A (11$\bar{2}$0)-oriented surface of Au$_{2}$InSb (#166) (10.4 Å thick film) was studied in HSE06, where its calculated E$_{g}$ equals 0.0 eV. Within HSE06, the (11-20) surface of ThCu2P2 (P-3m1) (7.9 Å film) is found to have a calculated E$_{g}$ of 0.8 eV. A (10$\bar{1}$0)-oriented surface of ZnMn$_{2}$C (#194) (9.7 Å thick film) was studied in HSE06, where its calculated E$_{g}$ equals 0.0 eV. Within rSCAN, MgZrO3 (Pnma) is found to have a calculated E$_{g}$ of 4.6 eV. Ba2SeTe (Pmmn) was studied in TASK, where its calculated E$_{g}$ equals 3.1 eV. Ba$_{2}$GeP$_{2}$ (#14) was studied in HSE06, where its calculated E$_{g}$ equals 1.0 eV. A (10$\bar{1}$0)-oriented surface of CuPt$_{3}$Sc$_{3}$Ge$_{2}$ (#189) (22.7 Å thick film) was studied in vdW-DF2, where its calculated E$_{g}$ equals 0.0 eV. Within r²SCAN+SOC, a (110)-oriented surface of SnAuYCa (#216) (7.8 Å thick film) is found to have a calculated E$_{g}$ of 0.0 eV. The (100) surface of BaMg5Pt2 (Immm) (10.8 Å film) was studied in HISS, where its calculated E$_{g}$ equals 0.0 eV. A (001)-oriented film of Rh$_{3}$Zr$_{2}$Hf (slab thickness of about 15 Å, surface indexed in the ordered cell) was studied in rev-vdW-DF2, where its calculated E$_{g}$ equals 0.0 eV. A (10$\bar{1}$1)-oriented surface of Ce$_{2}$N$_{2}$Se (#164) (6.1 Å thick film) was studied in r²SCAN+D3(BJ)-ATM, where its calculated E$_{g}$ equals 1.1 eV. A (10$\bar{1}$1)-oriented surface of Co$_{7}$Ta$_{6}$ (#166) (12.3 Å thick film) was studied in r2SCAN, where its calculated E$_{g}$ equals 0.0 eV.